Computed values

Formula & System & Functional & Remark & Ruthenium–hydrogen bond length [Å] & Shortest Ru–Ru bond length [Å] & Longest Ru-Ru bond distance [Å] \\
\hline
pristine ruthenium (0001) substrate & surface Ru atom (bonded to H and 9 Ru; level with the adsorbate-free surface's top heavy atom) beside intact adsorbed Pt(MeCp)Me3, 0.99 nm⁻² coverage & r2SCAN+rVV10 & partly dissociated, with a bond stretched by over 18%; at best metastable, as a reacted form is lower & 2.00 & 2.58 & 2.74 \\